{"formula": "α-alumina", "sg": "R3̄c", "case": "C-Ca pair (C_Al–Ca_Al), charge -3, spin 1/2, about C1 symmetry, nucleus: Al with 6 O at 1.81 to 2.04 Å, 2.78 Å from the atom with the most spin", "xc": "PBEsol on HSE06 geometries", "remark": "the isotropic part lacks core polarization", "²⁷Al Fermi contact coupling A_iso [MHz]": 49.4, "b(²⁷Al) = (A_∥ − A_iso)/2 [MHz]": 3.16}
{"formula": "wurtzite aluminum nitride", "case": "substitutional Fe impurity at the Al site, charge +1, spin 2, about C3v symmetry, nucleus: Al with 4 N at 1.89 to 1.90 Å, 4.36 Å from the atom with the most spin, mean of 3 alike", "xc": "HSE06", "remark": "the isotropic part lacks core polarization", "²⁷Al Fermi contact coupling A_iso [MHz]": 0.14, "b(²⁷Al) = (A_∥ − A_iso)/2 [MHz]": 0.26}
{"formula": "anatase (titanium dioxide)", "case": "Al-H pair (Al_Ti–Hᵢ), charge +1, spin 1/2, about Cs symmetry, nucleus: Al with 6 O at 1.84 to 1.98 Å, part of the defect, 1.92 Å from the atom with the most spin", "xc": "PBEsol on HSE06 geometries", "remark": "a lower, rearranged state exists; the isotropic part lacks core polarization", "²⁷Al Fermi contact coupling A_iso [MHz]": -18.8, "b(²⁷Al) = (A_∥ − A_iso)/2 [MHz]": 0.84}